DFT results

r²SCAN+rVV10 with HSE06 band edges predicts that a substitutional N impurity at the Se site in MgHg2Se3 [#44] (2b (0, 0.5, 0.27)) (remark: further charges may be stable) has a transition level above valence band (+3/+2) of 0.01 eV, a transition level below conduction band (+3/+2) of 0.96 eV, a transition level above valence band (+2/-1) of 0.10 eV and a transition level below conduction band (+2/-1) of 0.87 eV.
DFT-HSE06 predicts that a substitutional Si impurity at the Ga site in CdGaON [#29] has a transition level above valence band (+1/0) of 1.63 eV and a transition level below conduction band (+1/0) of 0.02 eV.
DD-RSH-CAM predicts that a vacant Br site in PrOBr [#129] (remark: 4f levels left out) has a transition level above valence band (+1/0) of 4.93 eV, a transition level below conduction band (+1/0) of 1.49 eV, a transition level above valence band (0/-1) of 5.45 eV and a transition level below conduction band (0/-1) of 0.97 eV.
r²SCAN with HSE06 band edges gives a Zn antisite on the Cu site in stannite CuZn2InS4 a transition level above valence band (+1/0) of 2.02 eV and a transition level below conduction band (+1/0) of 0.03 eV.
r²SCAN with HSE06 band edges gives a substitutional Al impurity at the Si site in Ag2SiO3 [#19] (remark: further charges may be stable) a transition level above valence band (0/-1) of 0.79 eV and a transition level below conduction band (0/-1) of 1.22 eV.
DFT-r2SCAN predicts that a defect pair of a substitutional F impurity at the O site and a vacant Ti site in anatase (TiO2) (remark: the host may rearrange around F_O–v_Ti(+1)) has a transition level above valence band (+1/-3) of 0.99 eV.
DFT-HSE06 predicts that a defect pair of O at a substitutional site and S at a substitutional site in C [#227] has a transition level above valence band (+2/+1) of 1.28 eV and a transition level below conduction band (+2/+1) of 4.02 eV.
DD-RSH-CAM gives a vacant Se site in ordered Mg0.5Hg0.5Se [#115] a transition level above valence band (+2/0) of 1.44 eV and a transition level below conduction band (+2/0) of 0.55 eV.
r²SCAN with HSE06 band edges predicts that a substitutional Cl impurity at the S site in ordered Sc2Se0.5S2.5 [#12] (Wyckoff position 4i (0.34, 0, 0.67)) (remark: Its formation energy is below zero at every Fermi level, so either the crystal takes up this defect in bulk, or a competing phase that would limit it isn't listed) has a transition level above valence band (+1/0) of 0.97 eV and a transition level below conduction band (+1/0) of 0.02 eV.
r²SCAN with HSE06 band edges predicts that a vacant Zn site in ZnInGaO4 [#63] has a transition level above valence band (+2/0) of 0.27 eV, a transition level below conduction band (+2/0) of 2.47 eV, a transition level above valence band (-1/-2) of 1.73 eV and a transition level below conduction band (-1/-2) of 1.01 eV.
DD-RSH-CAM predicts that Mg on Ga's site in Lu5GaS9 [P-1] has a transition level above valence band (+3/+1) of 0.82 eV, a transition level below conduction band (+3/+1) of 2.49 eV, a transition level above valence band (+1/-1) of 0.84 eV and a transition level below conduction band (+1/-1) of 2.46 eV.
DD-RSH-CAM gives a Ga interstitial in perovskite YGaO3 [#62] (remark: further charges may be stable) a transition level above valence band (+3/+2) of 4.71 eV, a transition level below conduction band (+3/+2) of 2.29 eV, a transition level above valence band (+2/+1) of 5.96 eV and a transition level below conduction band (+2/+1) of 1.04 eV.
DFT-HSE06 gives Al on Si's site next to F on O's site in HfSiO4 [I41/amd] a transition level above valence band (+1/0) of 0.19 eV and a transition level below conduction band (+1/0) of 7.05 eV.
r²SCAN with HSE06 band edges gives a substitutional Bi impurity at the Pb site in PX-phase PbTiO3 (remark: further charges may be stable) a transition level above valence band (+1/0) of 3.34 eV and a transition level below conduction band (+1/0) of 0.18 eV.
r²SCAN with HSE06 band edges gives N vacancy in ScAlN2 [Pmc21] (site 2a at 0 0.18 0.56) a transition level above valence band (+3/+2) of 0.71 eV, a transition level below conduction band (+3/+2) of 3.51 eV, a transition level above valence band (+2/+1) of 1.33 eV, a transition level below conduction band (+2/+1) of 2.89 eV, a transition level above valence band (+1/0) of 2.80 eV and a transition level below conduction band (+1/0) of 1.42 eV.
DFT-HSE06 predicts that a substitutional As impurity at the Se site in Th2Se5 [#60] (8d site (0.13, 0.39, 0.12)) has a transition level above valence band (0/-1) of 0.00 eV and a transition level below conduction band (0/-1) of 1.36 eV.
DFT-HSE06 gives interstitial H in TbHo3S6 [P21/m] (remark: 4f levels left out) a transition level above valence band (+1/-1) of 1.57 eV and a transition level below conduction band (+1/-1) of 0.33 eV.
r²SCAN with HSE06 band edges predicts that interstitial H in Cu2ZnSiTe3S [Cm] has a transition level above valence band (+1/-1) of 0.32 eV and a transition level below conduction band (+1/-1) of 0.79 eV.
r²SCAN with HSE06 band edges gives a substitutional As impurity at the Si site in chalcopyrite MgSiP2 a transition level above valence band (+1/0) of 1.65 eV and a transition level below conduction band (+1/0) of 0.35 eV.
DFT-HSE06 predicts that a substitutional S impurity at the O site in β-Cs2I4O11 (on the 4e position, fractional coordinates 0.4, 0.03, 0.61) has a transition level above valence band (+4/+2) of 1.16 eV, a transition level below conduction band (+4/+2) of 3.17 eV, a transition level above valence band (+2/0) of 1.42 eV and a transition level below conduction band (+2/0) of 2.91 eV.
DFT-HSE06 gives a substitutional Gd impurity at the Mg site in ordered MgSe0.2S0.8 [#139] (on the 4e position, fractional coordinates 0, 0, 0.4) (remark: further charges may be stable; 4f levels left out) a transition level above valence band (+1/0) of 3.49 eV and a transition level below conduction band (+1/0) of 0.02 eV.
r²SCAN with HSE06 band edges predicts that a substitutional Mg impurity at the Ga site in BaGa4O7 [#31] (4b (0.25, 0.19, 0.48)) has a transition level above valence band (0/-1) of 1.13 eV and a transition level below conduction band (0/-1) of 3.45 eV.
DD-RSH-CAM predicts that P vacancy in GaAlP2 [P-4m2] (remark: further charges may be stable) has a transition level above valence band (+3/+1) of 0.32 eV, a transition level below conduction band (+3/+1) of 2.07 eV, a transition level above valence band (+1/-1) of 1.59 eV and a transition level below conduction band (+1/-1) of 0.81 eV.
DFT-HSE06 gives a Ge antisite on the Hg site in Ag2HgGeS4 [#121] (remark: further charges may be stable) a transition level above valence band (+2/0) of 0.59 eV and a transition level below conduction band (+2/0) of 0.64 eV.